monoclinic Ni2RuPtGe4 (space group Pm) by DFT-PBE => mean Ge–neighbor distance (8 nearest neighbors) 2.615 Å